Computed values

When a neutral missing scandium atom (site 2 of 2) in MgSc2SnN4 (Pmm2, #25) (32-atom host supercell, chemical potentials taken from the elemental phases) is calculated with r²SCAN+D3(BJ)-ATM, the defect formation energy is 10.50 eV. We ran LDA on a neutral Pb vacancy in Pb2GeBr6 (P-31m) (27-atom cell, from the pure elements) (remark: doubtful: it includes the strain energy of another functional's geometry) and found that its defect formation energy is 3.26 eV.